Formula & Symmetry & Case & Functional & Remark & S at carrier concentration 1e+18 cm⁻³ and T = 600 K [μV K⁻¹] & S at carrier concentration 1e+19 cm⁻³ and T = 600 K [μV K⁻¹] & S at carrier concentration 1e+20 cm⁻³ and T = 600 K [μV K⁻¹] & S at carrier concentration 1e+21 cm⁻³ and T = 600 K [μV K⁻¹] \\
\hline
PbLa3VO8 & Cmcm & electrons & HSE06+SOC & - & -782 & -584 & -385 & -185 \\
chalcopyrite MgGeP2 & - & hole-type charge carriers & HSE06+SOC & - & 588 & 395 & 229 & 107 \\
TiS3 & Cmcm, #63 & hole-type charge carriers & r²SCAN+SOC & The undoped crystal's own electrons and holes change the coefficient by 10 μV/K or more up to 10¹⁹ per cm³ at 600 K and up to 10¹⁹ at 900 K, and the second set's often at heavier doping and lower temperature too. Those values hang on the gap, and on giving electrons and holes the same relaxation time. r2SCAN usually makes a gap too narrow. HSE06 gives these bands a gap of 1.00 eV & 175 & 357 & 193 & 90 \\
ordered SiSe0.5S1.5 & Cm, #8 & electrons as charge carriers & r²SCAN+SOC & - & -618 & -420 & -226 & -75 \\